Calculated properties

According to r2SCAN50, In2GaSe2S in P3m1, no. 156 has a calculated minimum vertical band gap of 3.576 eV.
According to DD-r2SCANH, SrTlO6Cl in P312 has a calculated minimum vertical band gap of 3.628 eV.
At the B3PW91 level, hemusite (Cu6SnMoS8) (sheared by +3.6% between the [110] and [001] axes) shows a calculated minimum vertical band gap of 2.092 eV.
At the evGW@r2SCAN level, BaSnF6 in Fm-3m, no. 225 (-0.8% isotropic strain within the (111) plane) shows a calculated minimum vertical band gap of 11.89 eV.
According to HSE06+D3(BJ), C4H5BrN2O in P-1, no. 2 (under 2 GPa) has a calculated minimum vertical band gap of 4.871 eV and a direction-averaged hole mass mh (harmonic mean) of 2.263 m₀.
At the HSE06+D3(BJ) level, C4H4As8 in P21/c, no. 14 (remark: doubtful) shows a calculated minimum vertical band gap of 0.997 eV.
According to HSE06, Mg4Zn2S3Te3 in P3m1, no. 156 (in the Cd4Zn2S3Te3 lattice) has a calculated minimum vertical band gap of 2.113 eV.
At the r2SCAN level, CdZnPbO4 in P2/m, no. 10 shows a calculated minimum vertical band gap of 0.427 eV.
At the r2SCAN+D3(BJ) level, C5H5Cl3GaN in P21/c, no. 14 shows a calculated minimum vertical band gap of 4.486 eV.
At the HSE06 level, SrPb2Te3 in Immm (on the lattice of SrSn2Te3) shows a calculated minimum vertical band gap of 1.764 eV.
According to r2SCAN, Al3VO7 in R3m, no. 160 has a calculated minimum vertical band gap of 3.619 eV.
At the vdW-DF-C09 level, Cs6GaBAs4 in C2, no. 5 shows a calculated minimum vertical band gap of 1.297 eV.
At the HSE12s level, KNa2AsO4 in I222, no. 23 (in the KAg2AsO4 lattice) shows a calculated minimum vertical band gap of 5.950 eV.
At the DD-RSH-CAM level, BaSBr in C2/m, no. 12 shows a calculated minimum vertical band gap of 4.017 eV.
At the B1WC level, CSe2 in Pnma (at 4 GPa) shows a calculated minimum vertical band gap of 2.299 eV.
According to DD-RSH-CAM, In7BiO12 in P1 (on the lattice of BiSb7O12) has a calculated minimum vertical band gap of 2.480 eV.
According to r2SCAN+D3(BJ)-ATM, C24H20Si in P-421c, no. 114 (-1% isotropic strain within the (110) plane) has a calculated minimum vertical band gap of 4.369 eV.
At the LDA (VWN) level, Pb4Bi4Se5Te5 in Pm shows a calculated minimum vertical band gap of 0.535 eV.
According to r2SCAN, CsCN in R3m, no. 160 has a calculated minimum vertical band gap of 5.981 eV.
According to Hartree-Fock, In2AlPAs2 in Pm, no. 6 (+1% strain applied along the [001] axis) has a calculated minimum vertical band gap of 6.837 eV.
At the HSE06 level, ordered Mg0.2Cd0.4Hg0.4Te in Imm2, no. 44 (+1.5% isotropic strain within the (001) plane) shows a calculated minimum vertical band gap of 0.983 eV, a strain energy of 1.896 meV per atom and an average in-plane stress (tensile positive) of 0.600 GPa.
According to r2SCAN, Al4ZrGeS10 in Amm2, no. 38 has a calculated minimum vertical band gap of 1.066 eV.
According to PBEsol+U, Cs2USe4 in I4/mmm, no. 139 has a calculated minimum vertical band gap of 0.621 eV.
According to HSE06+D3, Bi2Sb4SeTe8 in P3m1, no. 156 has a calculated minimum vertical band gap of 0.485 eV.